First-principles data

HSE06 run on H_i in a-In-Ga-Zn-O (In:Ga:Zn = 2:2:1), average over sites (remark: a learned potential made the glass; probably too shallow; leaves out levels buried in the valence band, so may be too shallow) finished: occupied H single-particle level referenced to the conduction band edge, charge -1 = -2.00 eV